Calculations on C2/m TaSb2(10-1) on I4/mmm Sr4As2O(001) with r2SCAN+rVV10 with HSE06 band edges (remark: this method failed a lab check: a barrier's change between two metals on one substrate) yield an n-type barrier height of 1.07 eV and a p-type barrier height of 0.68 eV. With r2SCAN+rVV10 with HSE06 band edges, we obtain for P63/mmc C(0001) on I-42d AgInTe2(110) (remark: this method failed a lab check: a barrier's change between two metals on one substrate) an n-type barrier height of 0.09 eV and a p-type barrier height of 0.71 eV. With r2SCAN+rVV10 with HSE06 band edges, we obtain for rhombohedral LaCuO₃ (011̄2)/tetragonal SrWO₄ (001) (remark: this method failed a lab check: a barrier's change between two metals on one substrate) an n-type barrier height of 2.08 eV and a p-type barrier height of 3.87 eV. With r2SCAN, we obtain for interstitial H at the Mo(110)/4H-SiC(0001) interface (1.22 x 10^14 cm^-2) (remark: the cell has a built-in field; a lone dopant may differ; an idealized interface; this method failed its lab check on Si and Ge) a Schottky barrier height for electrons, φ_Bn of 1.67 eV and a Φ_Bp of 0.93 eV. With r2SCAN+rVV10, we obtain for rhombohedral Ga₂O₃ (0001) on a cubic Pd (111) substrate (remark: this method missed its lab check) a film ε_∞,zz (z along the surface normal) of 3.94. Calculations on tetragonal CuAlS₂ (101) on a hexagonal CaP (101̄0) substrate with r2SCAN+rVV10 yield a work of separation of 1.35 J/m^2, a shortest distance across the interface of 2.30 Å and an interface dipole potential step ΔV of 1.00 eV. Calculations on Rh(111) on ZrO2(001) (baddeleyite structure) with r2SCAN+rVV10 yield an interfacial separation of 1.83 Å. Calculations on YSn₃ in contact with CdTe (110) with r2SCAN yield an interfacial energy per unit area (γ_int) of -0.46 J/m^2.